At the LDA (VWN) level, In3Te4 (space group R-3m) shows a D(E) averaged from about 0.2 eV below to about 0.2 eV above EF of 0.249 states/eV per atom.
At the DFT (PBE) level, a Zn_In center in In (space group #225) (1-in-27 replacement) shows a lattice parameter along the a axis of 4.763 Å, a mean distance between the dopant and its 12 nearest neighbours of 3.309 Å and a ΔV/V (per-atom volumes) of -1.190 %.
According to DFT (r2SCAN), a (11-20) slab of Cd2Zn3S4Se (space group #160) (thickness t = 7.9 Å) has a CBM depth below vacuum of 3.81 eV.
According to DFT (PBE), a (001) slab of B1 PbS (thickness t = 15.0 Å) has a CBM depth below vacuum of 3.54 eV. Experimentally, PbS (Fm-3m) has an electron affinity of 4.6 eV (300 K).